Simulation summary

With DFT (r2SCAN), we obtain for the neutral V_Ca defect in triclinic Gd₄CaO₇ (P-1) (Ca-rich chemical potentials, position 2i, (x, y, z) = (0.11, 0.33, 0.06)) a formation energy of 9.22 eV.
Calculations on the neutral V_Si defect in willemite (zinc orthosilicate) (under silicon-rich conditions) with DFT (r2SCAN) yield a formation energy of 13.68 eV.
Calculations on a neutral Mn vacancy in Mn2SiO4 (Pnma) (site 4a at 0 0 0, Mn-rich) with r²SCAN+U yield a formation energy of 3.93 eV.
With DFT (r2SCAN), we obtain for the neutral V_Ge defect in cubic PdBaGe (P2₁3) (under germanium-rich conditions) a formation energy of 2.77 eV.
With DFT (r2SCAN), we obtain for the neutral V_Cu defect in L12 Au₃Cu (under copper-rich conditions) a formation energy of 0.30 eV.
Calculations on a neutral Te vacancy in Mg3TeSe2 (Cc) (Te-rich) with r²SCAN+rVV10 yield a formation energy of 3.86 eV.
With DFT (r2SCAN), we obtain for the neutral V_C defect in trigonal Hf₂CN₄ (P-3m1) (under carbon-rich conditions) a formation energy of 3.59 eV.
With DFT (r2SCAN), we obtain for a neutral C vacancy in Y2O2(CN2) (P-3m1) (C-rich) a formation energy of 3.63 eV.
Calculations on the neutral V_N defect in sinoite (disilicon dinitride oxide) (under nitrogen-rich conditions) with DFT (r2SCAN) yield a formation energy of 5.92 eV.
Calculations on a neutral Ti vacancy in Ti3NiAl2O (Fd-3m) (Ti-rich) with DFT (r2SCAN) yield a formation energy of 2.65 eV.
Calculations on the neutral V_Ir defect in CsCl-type IrY (under iridium-rich conditions) with DFT (r2SCAN) yield a formation energy of 1.09 eV.
With DFT (r2SCAN), we obtain for the neutral V_F defect in monoclinic TeOF₂ (P2₁) (lattice site 2a (0.28 0.38 0.58), μ_F at the F-rich limit) a formation energy of 3.97 eV.
With DFT (r2SCAN), we obtain for the neutral V_O defect in monoclinic CuTlPO₄ (C2/c) (8f (0.09, 0.14, 0.66), under oxygen-rich growth conditions) a formation energy of 4.05 eV.
Calculations on the neutral V_B defect in orthorhombic TcPuB₂ (Pnma) (under boron-rich conditions) with DFT (r2SCAN) yield a formation energy of 2.29 eV.
With DFT (r2SCAN), we obtain for the neutral V_Si defect in tetragonal Ga₂MgSiN₄ (I-42m) (under silicon-rich conditions) (remark: ends as another defect, in which one N atom has moved into the empty site) a formation energy of 10.40 eV.
With DFT (r2SCAN), we obtain for the neutral V_Cu defect in wurtz-stannite MgCu₂SiSe₄ (under copper-rich conditions) a formation energy of 0.18 eV.
Calculations on the neutral V_Hg defect in stannite-type HgCu₂SiTe₄ (under mercury-rich conditions) with r²SCAN+rVV10 yield a formation energy of 0.52 eV.
With DFT (r2SCAN), we obtain for the neutral V_O defect in orthorhombic HfCa₂O₄ (Pbam) (Wyckoff site 4g, x = 0.23, y = 0.04, z = 0, oxygen-rich environment) a formation energy of 7.03 eV.
With r²SCAN+rVV10, we obtain for the neutral V_Sn defect in monoclinic SnCs₂Se₂S (C2/m) (under tin-rich conditions) a formation energy of 2.54 eV.
With r²SCAN+rVV10, we obtain for the neutral V_Sb defect in monoclinic MnSb₂S₄ (Sb-rich chemical potentials, position 4i, (x, y, z) = (0.35, 0, 0.13)) a formation energy of 1.58 eV.
With DFT (r2SCAN), we obtain for a neutral S vacancy in V5S8 (C2/m) (site 4i at 0.01 0 0.32, S-rich) a formation energy of 2.47 eV.
With r²SCAN+rVV10, we obtain for the neutral v_Se defect in orthorhombic VSe₅ (Cmcm) (8f (0, 0.43, 0.65), under selenium-rich growth conditions) a formation energy of 0.68 eV.
Calculations on a neutral Cu vacancy in LiSmCu2P2 (P-3m1) (Cu-rich) with DFT (r2SCAN) yield a formation energy of 0.25 eV.
Calculations on the neutral V_S defect in siegenite (CoNi₂S₄) (under sulfur-rich conditions) with DFT (r2SCAN) yield a formation energy of 1.88 eV.